1. wurtzite AlN (P63mc), Zr on Al's site next to interstitial H, charge -1, Cs symmetry, local vibrational mode: the 2nd highest of 3: r2SCAN proportion of the vibrational mode's kinetic energy localised on the hydrogen of the defect 0.97, angle of the mode eigenvector to the crystallographic c axis at the defect's hydrogen atom 90 degrees
2. β-Si3N4(0001) with 6.0 F and 6.0 NH per nm², reaction Si* + F* + C2H6(g) → Si(C2H5)* + HF(g) at a top Si atom (originally bonded to 3 N and 1 F), 1.50 nm² cell: r²SCAN+rVV10 (remark: not checked against measurements) reaction energy ΔE for taking up the ligand 1.77 eV
3. germanium (100)-(2×1) surface with one SH group and one hydrogen atom per dimer and the groups lined up on one side of the row, band of the S-H stretch of SH bonded to Ge (one mode per cell), 1.3 nm² cell: PBEsol vibrational frequency in the harmonic approximation 2578 cm⁻¹
4. zinc-blende GaP (F-43m), Pt(Ga), net spin 1 μB at charge 0 and 0 μB at charge -1: r2SCAN (remark: the spin is unsure; a lower electronic state was found; from an extrapolated curve; such barriers missed their lab check, and real ones can be far lower) classical hole capture barrier at charge -1 from the configuration coordinate diagram 0.44 eV
5. an intermediate of the gas-phase ligand exchange Rh(MeCp)(chd) + Al(CH3)3 → Rh(CH3)(chd) + Al(MeCp)(CH3)2, singlet, with both the old and the new bonds; chd: 1,3-cyclohexadiene: PW6B95-D3(BJ)//ωB97X-D3(BJ) (remark: not checked against measurements) enthalpy change from the free reactants at 298 K 23.2 kJ/mol
6. wurtzite GaN, Cd(Ga)–H(i) pair, in its lowest form at each charge: HSE06 (remark: not checked against measurements) relaxation volume ΔV_rel of the 0 charge state 11.1 Å^3, strain derivative of the formation energy in charge state 0 under tensile biaxial strain in the (001) plane -196 meV/%, minimum ∂E_form/∂ε over orientations, uniaxial tension along [100] with lateral relaxation, charge state 0 -92 meV/%, dE_f/dε for uniaxial stress ∥ [100] (ε > 0 in tension, q = 0, max. over orientations) -54 meV/%
7. hydroxylated monoclinic ZrO2 (-111) with a bridging OH coverage of 4.5 per nm², ordered monolayer of the silanetriol C12H28O3Si (O-H* + R-Si(OH)3 → O-Si(OH)2R* + H2O, R = dodecyl), 2.25 molecules per nm², 1 per cell: rev-vdW-DF2 (remark: the silanes aren't cross-linked; protons moved, so the layer isn't quite the equation's product; includes a rearrangement of the surface) tail gauche bond count 0 per cell, number of adsorbate–surface bonds averaged over the molecules 2 per molecule, adsorbate silicon to surface oxygen bond length 1.64 Å, adsorbate oxygen to surface zirconium bond length 2.21 Å
8. amorphous phase of In-Ga-Zn-O with 2:3:1 cation stoichiometry, Ga atom (bonded to 4 O; 2.83 Å from the defect) at interstitial H (charge -1; as H on metal; nearest metals In at 1.8 Å, In at 2.1 Å, Ga at 2.7 Å, Ga at 2.8 Å and In at 3.2 Å): HSE06 on r²SCAN geometries (remark: such values missed their lab check; a learned potential made the glass; the structure isn't a minimum in HSE06; usually not the lowest form at this charge; includes a lasting rearrangement of the glass) ⁷¹Ga C_Q -23.0 MHz
9. 2×1-reconstructed Si(100) slab with both atoms of every dimer singly F-terminated, C atom (in C6H16NSi; bonded to H, N and 2 C; one of 2 alike) of reacted SiH3(NiPr2) (split into C6H16FNSi (with F from the slab, with no bond to the surface) and H (on Si)), coverage 0.85 per nm²: r²SCAN+rVV10 (remark: other products may be lower) C-H bond distance 1.09 Å, C-N bond distance 1.48 Å, bond length d(C-C) 1.53 Å, height h above the top non-H atom of the adsorbate-free slab 2.8 Å
10. Al3Ir (P63/mmc), free-standing 0.98 nm diameter [0001] nanowire, 38 atoms per repeat, as Al28Ir10: RPBE on rescaled r²SCAN geometries (remark: partly reconstructed from the ideal cut; run without spin, though it may be magnetic) electronic density of states at the Fermi energy, N(EF) 0.574 states/(eV atom)
11. the first transition state in the aqueous oxidation of the Si-Si bond of SiF3-Si(SiH3)2GeH3 (a cluster model of SiGe) by peracetic acid, 3 further explicit waters, etchant at 1 mol/L, multistep oxidation; at this point: Si-O forms and H transfer: B3LYP-D4/C-PCM Si–Si_LG distance (LG: leaving group) 2.332 Å, imaginary-mode frequency νi (magnitude) 389 cm⁻¹, d(Si–O) of the forming bond 2.110 Å, angle between the incoming and leaving groups at the reaction center 89 degrees
12. amorphous In-Zn oxide (In:Zn = 1:5), O atom (bonded to 2 In and 2 Zn; 2.86 Å from the defect) at an O vacancy (charge +2; the missing O was bonded to 4 Zn; nearest metals Zn at 2.2 Å, Zn at 2.2 Å, Zn at 2.3 Å, Zn at 2.6 Å and In at 2.9 Å): HSE06 on r²SCAN geometries (remark: such values missed their lab check; a learned potential made the glass) ¹⁷O NMR quadrupolar coupling parameter C_Q 4.11 MHz
13. transfer of one hydrogen atom from SiH3CH3* to the surface, leaving SiH2CH3*, on CoSi(100) (Co/Si-terminated, 6.8 preadsorbed CH3/nm²), 1.17 nm² cell: harmonic transition-state theory on optB88-vdW//rev-vdW-DF2 (remark: the same calculation in rev-vdW-DF2 missed its lab check on clean surfaces' barriers; the layer rearranges into a higher form than its reference, and a lower one may exist; any barrier to entering the layer is left out) log10 of the reactive sticking coefficient at 300 °C, neglecting site blocking by the layer -1.6
14. amorphous In-Ga oxide (In:Ga = 1:2), Ga atom (with a share of the trapped electrons; neighbours O at 1.89, 1.93 and 1.95 Å; nearest metal In at 2.71 Å; 1.59 Å from the defect) at an O vacancy (charge 0; the missing O was bonded to 1 In and 2 Ga; nearest metals Ga at 1.6 Å, In at 1.7 Å, Ga at 1.9 Å, Ga at 3.0 Å and Ga at 3.4 Å): LAK on r²SCAN geometries (remark: such values missed their lab check; a learned potential made the glass) ⁷¹Ga C_Q 16.0 MHz, electric field gradient asymmetry parameter 0.39
15. O-substituted TiN(100) (5.6 O per nm² on N sites), initially bare, recoil ejection of TiO from the surface, kick along the outward normal to the group TiO as a whole with ligands that it shared with its neighbours, which has 3 Ti-N, 1 Ti-O and 4 O-Ti bonds to the surface and whose Ti lies 0.27 Å below the highest atom, 0.71 nm² cell at 0 K, one trajectory after a recoil of 11.17 eV: r²SCAN molecular dynamics largest slab-atom displacement at the moment the ejected TiO comes clear 0.21 Å
16. 2H-WS2 (P63/mmc), Nb on W's site next to interstitial H, 2H polytype, at the measured lattice, charge 0: r2SCAN mean Bader charge on 4 S atoms at 2.3 Å from the defect centre -0.70 e, mean Bader charge on 2 W atoms at 2.4 Å from the defect centre 1.44 e, mean Bader charge on the 2 S atoms in the lower-valued of 2 groups at 3.2 Å from the defect centre -0.72 e, average Bader charge of 2 S atoms 3.2 Å from the defect center (higher-valued of 2 types at that distance) -0.65 e, mean Bader charge on 2 W atoms at 3.3 Å from the defect centre 1.35 e, mean Bader charge on 2 W atoms at 4.0 Å from the defect centre 1.33 e
17. surface reaction PH2_ads → PH_ads + H_ads on tetragonal MoSi2(110) terminated by both Mo and Si atoms: rev-vdW-DF2 (remark: the saddle is mainly another motion than the bond's breaking) d(P–H) at the transition state for the bond being cleaved 1.44 Å, imaginary frequency of the transition state (magnitude, rigid slab) 468 cm⁻¹, total net Bader charge of the adsorbed species in the TS geometry -0.43 e, zero-point energy correction to the forward activation energy -0.06 eV
18. Mg diffusion along the Rh(111)/Si-terminated 3C-SiC(111) coincidence interface, matched at 4:3 surface cells, rotated by 30°, SiC strained by 0.7% and 0.7%: r2SCAN (remark: this method missed its lab check; an idealized interface) ΔE for moving the solute from its most stable bulk Rh site to the segregation site (negative = downhill) -0.33 eV
19. amorphous In-Ga oxide (In:Ga = 1:5), Ga atom (bonded to 4 O; to 5 O without the defect; 2.16 Å from the defect) at an O vacancy (charge 0; the missing O was bonded to 2 In and 2 Ga; nearest metals Ga at 1.0 Å, Ga at 2.2 Å, In at 2.2 Å, In at 2.8 Å and Ga at 3.2 Å): HSE06 on r²SCAN geometries (remark: such values missed their lab check; a learned potential made the glass) ⁷¹Ga C_Q 22.6 MHz
20. gaseous GaH(OMe)2, name: hydridodimethoxogallium: binary-encounter-Bethe (BEB) theory on Hartree-Fock orbitals with an ωB97M-V threshold (remark: this method missed its lab check) σ_max (total electron-impact ionization) 11.6 Å²
21. Ir(100) slab with a CO adsorbate layer, 1.19 nm² cell: optB88-vdW//rev-vdW-DF2 E_ads per adsorbate at 13.4 nm⁻² (average, negative = bound) -1.88 eV
22. dissociation of adsorbed CH3CCHC(CH2)O into adsorbed CH2C(O)CHC and CH3 on the Al-terminated Ni2Al3(10-11) surface: harmonic transition-state theory on optB88-vdW//rev-vdW-DF2 (remark: the same calculation in rev-vdW-DF2 missed its lab check on barriers) lg(k_fwd/s⁻¹) at 200 °C 3.8, lg(k_fwd/s⁻¹) at 300 °C 5.5, lg(k_fwd/s⁻¹) at 400 °C 6.7, base-10 logarithm of the per-site reverse rate constant in s⁻¹ at 300 °C and unit coverages -4.1
23. quartz (SiO2) (P3221), Al(Si)–Na(i) pair, charge 0, atom: Na with 6 O at 2.16 to 2.65 Å, part of the defect: HSE06 ΔSCF on r²SCAN geometries (remark: such values missed their lab check, which had only other elements) ΔEB(Na 1s) relative to Na_i (q = +1) -1.21 eV
24. TaN (P-6m2), (11-20) surface, WC-type structure, 16.1 Å slab, with a stepped cut in a cell of 2.88 × 10.17 Å, on one of the slab's two faces, for the Ta atom 0.54 Å below the outermost atom: r2SCAN (remark: r2SCAN probably overstates the clean faces' magnetism) partial charge from Bader analysis 1.60 e, shortest Ta-N interatomic distance 2.037 Å, atomic moment μat 0.39 μB
25. isolated slab with 4 metal-atom layers built from bulk ferroelectric Pca21 Hf0.5Zr0.5O2 in the (011) orientation, polar axis c, Hf and Zr in alternate planes, with 1 × (F⁻ added on the positive face and O replaced by F on the negative face) per 37 Å² cell: PBEsol on r²SCAN+rVV10 geometries (remark: not checked against measurements; the bare film is only metastable) reaction energy ΔEr of the bare film with HF, releasing H2O, per pair of charges placed on the faces (negative if exothermic) -4.041 eV
26. In on Si's site with added H near the interface of pseudomorphic Si0.75Ge0.25 on Si(001), 3.4 Å into the Si0.75Ge0.25 from interface 1: r2SCAN (remark: one site in one model; not checked against measurements) defect passivation energy with a reservoir of H2 molecules and a mid-gap Fermi level in Si0.75Ge0.25 (negative for an exothermic reaction) 0.59 eV
27. amorphous In-Ga-O with In:Ga = 1:1, Ga atom (bonded to 5 O; 3.42 Å from the defect) at an O vacancy holding two H (charge 0; as two H on metals; the missing O was bonded to 2 In and 2 Ga; nearest metals Ga at 2.2 Å, Ga at 2.2 Å, In at 2.3 Å, In at 2.8 Å and In at 3.4 Å): r2SCAN (remark: not checked against measurements; a learned potential made the glass; with the core hole its sign may differ) initial-state Ga 1s core-level shift (CLS) from the mean Ga binding energy in the defect-free film -0.14 eV, initial-state chemical shift of the Ga 1s XPS binding energy from the same atom's defect-free value -0.03 eV
28. bare InAs(110), band of the rock of CH3 bonded to Si (the highest in wavenumber of 3 such; 3 modes per cell) at the reacting site after the step SiMe3(NMe2) → SiMe3* + NMe2*, 1.6 nm² cell: rev-vdW-DF2 (remark: the product may have lower forms) intensity-weighted band centre (harmonic) 829 cm⁻¹
29. YAG (Y3Al5O12) (Ia-3d), Pd(Al), on the 16a site with 6 O neighbours at a mean 1.92 Å, in the growth that favours it most, with chemical potentials relative to the elements of -0.11 eV for Pd and -6.85 eV for Al: r²SCAN with HSE06 band edges (remark: not checked against measurements) defect formation energy at the valence band maximum (q = +1) -1.64 eV, defect formation energy at the valence band maximum (q = 0) 1.40 eV, defect formation energy at the valence band maximum (q = -1) 4.95 eV, defect formation energy at the valence band maximum (q = -2) 10.33 eV, defect formation energy at the valence band maximum (q = -3) 15.75 eV, defect formation energy E^f for a mid-gap Fermi level 1.40 eV
30. reaction [MoO3(C3H2O4)(H2O)]²⁻ + C3H4O4 ⇌ [MoO2(C3H2O4)(C3H3O4)(OH)]²⁻ + H2O in aqueous solution, ligand, in any protonation state: malonate: ωB97M-V/C-PCM//B3LYP-D4 with no outer waters (remark: not checked against measurements, and ωB97M-V/SMD's mean absolute error on binding constants is 9.3 log units) log K at 25 °C 8.6
31. amorphous In-Ga-Zn oxide (In:Ga:Zn = 2:1:3), In atom (with a share of the trapped electrons; neighbours O at 2.11, 2.19, 2.26 and 2.57 Å; nearest metal Zn at 2.57 Å; 1.8 Å from the defect) at an O vacancy holding one H (charge -1; as H on metal; the missing O was bonded to 1 In and 2 Zn; nearest metals Zn at 1.2 Å, In at 1.8 Å, Zn at 2.0 Å, Zn at 3.2 Å and Zn at 3.3 Å): r2SCAN (remark: a learned potential made the glass; it may ionize in a larger cell; metals trap two of the electrons, and in HSE06 such forms are almost never as stable as charge +1) change in s-orbital occupation in the atomic sphere relative to the same atom in the defect-free structure 0.17
32. a-HfO2 with OH coverage of 6.7 nm⁻², surface O atom (bonded to 2 H and Hf; donating an H bond to Cl, donating an H bond to O; 1.2 Å below the adsorbate-free surface's top heavy atom) beside reacted SiMe2Cl2 (split into C2H6ClSi (on O) and Cl (on Hf)), coverage 0.84 per nm²: PBEsol ΔSCF on r²SCAN+rVV10 geometries (remark: its lab check passed, but had no case like this; one small patch, and a learned potential made the glass; other products may be lower) binding energy Eb of the oxygen 1s level with respect to the vacuum level of the surface without adsorbates (calibrated to one measured line) 537.79 eV, O 1s binding energy shift relative to the substrate peak 3.28 eV